Simulation summary

the reaction MoO2Br2* → MoOBr2* + O* on Mo(321) precovered with 7.2 CO per nm², 1.11 nm² cell; RPBE//rev-vdW-DF2 (remark: the layer rearranges into a higher form than its reference, and a lower one may exist); energy of the transition state relative to the gas-phase reactant -1.79 eV; energy of the transition state less that on the clean surface, both relative to the gas 2.40 eV